With transition-state theory on r2SCAN+rVV10, we obtain for the reaction O-SiHCl2* + H2O + H2O → O-SiHCl(OH)* + HCl + H2O (co-reactant's ligand exchange; following O-H* + SiHCl3 → O-SiHCl2* + HCl; the grafted Si is bonded to one O of the surface) on α-cristobalite SiO2(101) with 4.9 single silanols per nm² (1.63 nm² cell) (remark: this method missed its lab check on barriers; a higher saddle may lie on the way; the products lie above the transition state) a log10 k_ads→TS (k in s⁻¹) at 100 °C of 4.6, a log10 k_ads→TS (k in s⁻¹) at 200 °C of 6.2, a log10 k_ads→TS (k in s⁻¹) at 300 °C of 7.1 and a log10 k_ads→TS (k in s⁻¹) at 400 °C of 7.8.

With transition-state theory on r2SCAN+rVV10, we obtain for the reaction GeCl4(g) → GeCl3* + Cl* (dissociative adsorption) at neighbouring atoms of two dimers in one row (bare Ge and bare Ge) on otherwise hydrogen-covered silicon (001)-(2×1) surface (2.36 nm² surface cell) (remark: this method missed its lab check on barriers; a lower path may exist) a log10 k_ads→TS (k in s⁻¹) at 800 °C of 11.6 and a log10 k_ads→TS (k in s⁻¹) at 1000 °C of 11.8.